Simulation summary

With r2SCAN+SOC, we obtain for In3HfN4 in Pm-3m, No. 221 an E_f of -0.26 eV per atom.